Calculated properties

HSE06-D3(BJ)//r²SCAN+rVV10 with a CCSD(T) cluster correction predicts that the ligand transfer F* + CCl4 → Cl* + CFCl3, which hands Cl to a top Si atom (originally bonded to 3 O and 1 F) on α-cristobalite SiO2(101) with 4.9 F per nm² (1.63 nm² cell) (remark: not checked against measurements) has an initial-state adsorption energy E<sub>ads</sub> (negative values indicate binding) of -0.36 eV, a reaction energy from the separated reactants to the separated products of 0.41 eV, a reaction energy to the adsorbed products, referenced to the separated reactants, excluding desorption of 0.07 eV and a desorption energy (E<sub>des</sub>) of the gas-phase product of 0.34 eV.
rev-vdW-DF2//r²SCAN+rVV10 predicts that the etch step (*Ge)SiBr3 + Br(g) → *Ge• + SiBr4(g) (Br• breaking the last Si-Ge back bond, from the Si side) on (111) surface of germanium with one H atop every top-layer Ge atom (surface area of 1.25 nm² per cell) (remark: not checked against measurements; the gas has taken charge in one state, which semilocal DFT tends to put too low; without the halogen atom's spin-orbit coupling) has an initial-state adsorption energy E<sub>ads</sub> (negative values indicate binding) of -0.47 eV.
r²SCAN+rVV10 predicts that the reaction Si2H6(g) → SiH3* + SiH3* (dissociative adsorption; SiH3 goes to the Ga atom and SiH3 to the As atom) at two top atoms that face each other across a trough (bare Ga and bare As) on GaAs(110) clean surface (A = 1.35 nm² per surface cell) (remark: not checked against measurements) has a binding energy before reaction (negative if bound) of -0.62 eV and a ΔE<sub>rxn</sub> from the separated reactants to the product of -0.40 eV.
r²SCAN+rVV10 predicts that the reaction H2O(g) + Cl* → OH* + HCl(g) (exchange with a surface group; the molecule's H atom bonds to the surface group's Cl atom, and the rest of the molecule stays on the surface) at a surface Ga atom on H-precovered GaN(0001), reaction site excepted (θ(H) = 3/4, H adsorbed on a neighbouring Ga atom, in-plane cell area 1.05 nm²) (remark: not checked against measurements) has a binding energy before reaction (negative if bound) of -1.64 eV and a reaction energy from separated reactants to separated products of 0.83 eV.
RPBE//r²SCAN+rVV10 predicts that the etch step Br2(g) → Br (on a further Si) + Br (on a further Si), with the surface's Si-Si parted, and Si-H formed (the first reaction of Br2 near the Si-Si back bond of (*Si)SiBr3; once the site has reacted with 2 HBr) on (2×1) Si(100) with one hydrogen atom chemisorbed on each atom of the surface dimers (simulation cell of 1.18 nm²) (remark: not checked against measurements) has a binding energy of the reactant to the surface (negative if bound) of 0.14 eV and a reaction energy ΔE<sub>r</sub> (product relative to isolated reactants) of 0.38 eV.
r²SCAN+rVV10 gives the reaction N-H* + VOCl3 → N-VOCl2* + HCl (first ligand exchange) on β-Si<sub>3</sub>N<sub>4</sub>(0001) bearing 6.0 NH<sub>2</sub> groups and 6.0 NH groups per nm² (A = 1.50 nm² per surface cell) (remark: not checked against measurements) a binding energy before reaction (negative if bound) of -1.04 eV, a reaction energy from separated reactants to separated products of -0.38 eV, a reaction energy to the adsorbed product state, referenced to the separated reactants, before desorption of -0.92 eV and an E<sub>des</sub> of the gaseous product of 0.54 eV.
ωB97M-V//r²SCAN+rVV10 gives the reaction H2O → OH* + H* (dissociative adsorption) on adsorbate-free InAs(110) (A = 1.57 nm² per surface cell) (remark: not checked against measurements) a binding energy before reaction (negative if bound) of -0.84 eV, a ΔE<sub>rxn</sub> from the separated reactants to the product of 0.24 eV and a best-site reaction energy, separated reactants to product (best of the sites found) of -0.13 eV.
r²SCAN+rVV10 gives the reaction H2O → OH* + H* (dissociative adsorption) on bare Nb(110) surface (A = 1.23 nm² per surface cell) (remark: not checked against measurements) a binding energy before reaction (negative if bound) of -0.85 eV and a ΔE<sub>rxn</sub> from the separated reactants to the product of -3.30 eV.